crystal & space group & theory & result \\
\hline
Rb$_2$CeS$_2$Cl$_2$ & I4/mmm & r2SCAN+rVV10 & shortest Ce–S distance 2.64 Å; shortest Ce–Cl distance 2.75 Å; shortest Rb–Cl distance 3.24 Å \\
Ba$_3$CaAm$_2$O$_9$ & P$\bar{3}$m1 & r2SCAN & shortest Am–O distance 2.07 Å; shortest Ca–O distance 2.27 Å; shortest Ba–O distance 2.98 Å \\
ordered MgIn$_{0.5}$Al$_{0.5}$ & I4/mmm & r2SCAN & shortest Mg–Al distance 3.08 Å; shortest Mg–In distance 3.08 Å \\
Ra$_2$InRuO$_6$ & Fm$\bar{3}$m & r2SCAN & shortest Ru–O distance 1.98 Å; shortest In–O distance 2.18 Å; shortest Ra–O distance 2.94 Å \\
SrMg2InGa & I4mm & r2SCAN & shortest In–Ga distance 2.67 Å; shortest Mg–Ga distance 2.79 Å; shortest Sr–Ga distance 3.53 Å \\
Cr(NH$_3$)$_2$F$_3$ & C2/m & r2SCAN+U+rVV10 & shortest N–H distance 1.02 Å; shortest H–F distance 1.87 Å; shortest Cr–F distance 1.89 Å \\
HfCo$_5$B$_2$ & Immm & r2SCAN & shortest Co–B distance 2.09 Å; shortest Hf–B distance 2.60 Å \\
Tl$_3$NbBr$_2$F$_6$ & P$\bar{3}$m1 & r2SCAN & shortest Nb–F distance 1.91 Å; shortest Tl–F distance 3.12 Å; shortest Tl–Br distance 3.28 Å \\
Hf$_3$Mn$_2$Ag & P4/mmm & r2SCAN & shortest Hf–Mn distance 2.66 Å; shortest Hf–Ag distance 3.02 Å \\
Y$_2$RhIr$_3$Ge$_4$ & P$\bar{4}$m2 & r2SCAN & shortest Ir–Ge distance 2.41 Å; shortest Rh–Ge distance 2.48 Å; shortest Y–Ir distance 3.19 Å \\
Fr$_2$MgSn & Cmcm & r2SCAN & shortest Mg–Sn distance 2.79 Å; NN Fr–Fr separation 4.18 Å \\
LiOsO2F2 & P21/c & r2SCAN & shortest Os–O distance 1.87 Å; shortest Li–F distance 1.92 Å \\